Simulation summary

monoclinic hafnium(IV) oxide (space group P2_1/c), Mo replacing Hf (Mo_Hf), net magnetization 1 μB (q = -3), 0 μB (q = -4), metastable geometry for q = -3
functional: HISS
remark: one charge is never the lowest (negative U); the host also self-traps holes; such values missed their lab check
vertical emission energy for radiative capture of a hole by the defect in charge state -4: 5.41 eV

beta-trisilicon tetranitride, N interstitial (N_i), net magnetization 1 μB (q = 0), 0 μB (q = -1), metastable geometry for q = 0
functional: r2SCAN
remark: such energies were too low in their lab check
classical (Franck-Condon) emission energy for radiative electron capture at charge 0: 2.22 eV
optical ionization energy (vertical) for hole detrapping from charge 0: 2.77 eV